Calculated properties

According to BEEF-vdW, a Pb-for-In substitution (site 1 of 4) in In₂Ga₂P₃As [Pm] (1-in-8 replacement) (remark: doubtful: it includes the strain energy of another functional's geometry) has an energy of substitution of 1.42 eV.
At the DFT-LDA level, a Pb-for-Ag substitution (next to 6 Al and 3 Y) in intermetallic YAgAl [P31m] (1-in-9 replacement) (remark: doubtful: it includes the strain energy of another functional's geometry) shows an energy of substitution of 0.72 eV.